According to r2SCAN meta-GGA, brittle cleavage along a (100) sheet of Ta solutes occupying Cu lattice sites in copper (Cu) (No. 225) (3.92 Ta per nm² or 1 per 4 primitive cells of the plane, neutral cell, cut between atomic planes 1.79 Å apart) has a rigid-body separation energy E_sep at a crack opening of 0.25 Å of 0.274 J/m^2, a rigid-body separation energy E_sep at a crack opening of 0.45 Å of 0.718 J/m^2, a rigid-body separation energy E_sep at a crack opening of 0.61 Å of 1.121 J/m^2, a rigid-body separation energy E_sep at a crack opening of 0.65 Å of 1.223 J/m^2, a rigid-body separation energy E_sep at a crack opening of 0.9 Å of 1.837 J/m^2 and a rigid-body separation energy E_sep at a crack opening of 1.4 Å of 2.793 J/m^2.